First-principles data

When neutral Ag on the Au site in Pd₅Au₂Ag (space group Pbam) (32-atom supercell) is calculated with HSE06, the DOS within ~0.4 eV of EF is 0.573 states/eV per atom. When HfZr₃WC₅ (space group R3m) is calculated with rev-vdW-DF2, the DOS within ~0.4 eV of EF is 0.241 states/eV per atom. When SrLa2Ni9 (space group R-3m) is calculated with HISS, the DOS within ~0.4 eV of EF is 0.304 states/eV per atom, the degree of spin polarisation around EF is 21.40 % and the largest on-site spin moment is 0.698 μ_B. We ran PBEsol on MoIr₂Co (space group Amm2) and found that its DOS within ~0.4 eV of EF is 0.749 states/eV per atom, its degree of spin polarisation around EF is 2.69 % and its largest on-site spin moment is 0.551 μ_B. When CuAuO₂ (space group I4₁22) is calculated with HSE06, the DOS within ~0.4 eV of EF is 0.157 states/eV per atom. When a neutral vacancy on the N sublattice (site 2 of 2) in Zr₄N₃ (space group C2/m) (42-atom supercell) is calculated with HISS, the DOS within ~0.4 eV of EF is 0.328 states/eV per atom. When a neutral vacancy on the N sublattice (next to 3 Nb and 3 V) in Nb₃V₂C₂N₃ (space group P3m1) (40-atom supercell) is calculated with HISS, the DOS within ~0.4 eV of EF is 0.367 states/eV per atom. We ran r2SCAN on a Ca substitutional on Mg in MgY₃O (space group R-3m) (1 in every 7 substituted) and found that its DOS within ~0.4 eV of EF is 0.732 states/eV per atom. We ran BEEF-vdW on an As substitutional on Ru in B2 RuAl (space group Pm-3m) (with 6.25% arsenic) and found that its DOS within ~0.4 eV of EF is 0.649 states/eV per atom. We ran HSE06 on a P substitutional on Se (4-fold site) in Bi₅Se₈ (space group F-43m) (with 3.12% phosphorus) (remark: doubtful: the average over energy may be far from the value at the Fermi level itself, and can even change the other way) and found that its DOS within ~0.4 eV of EF is 0.209 states/eV per atom. We ran HSE06 on a neutral vacancy on the Zn sublattice in ZnNi₂Se₄ (space group I4₁/amd) (28-atom supercell) and found that its DOS within ~0.4 eV of EF is 0.503 states/eV per atom. We ran r2SCAN on Nb₆Ag₃Hg (space group Amm2) and found that its DOS within ~0.4 eV of EF is 0.569 states/eV per atom, its shear modulus (VRH average) is 57.56 GPa, its Young's modulus (Voigt–Reuss–Hill average) is 153.0 GPa, its ΔE_mix vs. I4/mmm Nb₃Ag₂ and I4/mmm Nb₃Hg₂ is -19.80 meV/atom, its Hill-averaged Poisson ratio is 0.329 and its longitudinal wave speed cL in a polycrystal is 4.760 km/s. When Fe substituting for Ru in Ta6VRu (space group I4/mmm) (1 in 4) is calculated with r2SCAN, the DOS within ~0.4 eV of EF is 0.955 states/eV per atom. We ran r²SCAN+rVV10 on a Ni substitutional on Au (8-fold site) in Sr₃Au₉Ag₂ (space group C2/m) (1 in every 18 substituted) and found that its DOS within ~0.4 eV of EF is 0.318 states/eV per atom. We ran AM05 on WMoSiGe₃ (space group Cm) and found that its DOS within ~0.4 eV of EF is 0.221 states/eV per atom. When a Sb substitutional on S (site 2 of 2) in Hf₂TaS₄Se₂ (space group P-3m1) (1 in every 16 substituted) is calculated with rVV10, the DOS within ~0.4 eV of EF is 0.316 states/eV per atom. We ran r2SCAN on a Ti substitutional on Hf in Hf₆CN (space group P-31c) (1 in every 24 substituted) and found that its DOS within ~0.4 eV of EF is 0.676 states/eV per atom. We ran PBEsol on neutral Sn on the Ga site in ZnGaSnSb₃ (space group Imm2) (30-atom supercell) (remark: doubtful) and found that its DOS within ~0.4 eV of EF is 0.156 states/eV per atom. We ran HSE06 on Fe₆Ga₂B (space group P31m) and found that its DOS within ~0.4 eV of EF is 0.260 states/eV per atom, its degree of spin polarisation around EF is -40.64 % and its largest on-site spin moment is 2.969 μ_B. When a neutral vacancy on the Sc sublattice in ScAs (space group P6₃/mmc) (32-atom supercell) is calculated with r2SCAN, the DOS within ~0.4 eV of EF is 0.268 states/eV per atom. We ran OFR2 on a N substitutional on C in 211 MAX phase Ta₂AlC (1 in every 8 substituted) and found that its DOS within ~0.4 eV of EF is 0.326 states/eV per atom. When a neutral vacancy on the Zn sublattice in Mg₂ScZn (space group F-43m) (32-atom supercell) is calculated with PBEsol, the DOS within ~0.4 eV of EF is 0.486 states/eV per atom. When Zr₅TiZn₆ (space group Cmmm) is calculated with PBEsol, the DOS within ~0.4 eV of EF is 0.558 states/eV per atom. We ran HISS on a Pb substitutional on Ge in D019 Fe₃Ge (with 16.7% lead) (remark: doubtful: the cell isn't fully relaxed) and found that its DOS within ~0.4 eV of EF is 0.286 states/eV per atom, its degree of spin polarisation around EF is -28.86 %, its net magnetic moment of the simulation cell (spin only) is 54.09 μ_B and its largest on-site spin moment is 3.212 μ_B.